Simulation summary

vacancy-compensated Ni-doped Pca2₁ Hf0.5Zr0.5O2, Ni on 9.38% of cation sites and vacancies on 4.69% of O sites, stress-free, one Zr15Hf14Ni3O61 SQS, most favourable unconstrained ferroelectric reversal path identified in a cell of 32 f.u.
functional: HSE06 on r2SCAN+rVV10 geometries
computed E_gap (at the transition state): 4.30 eV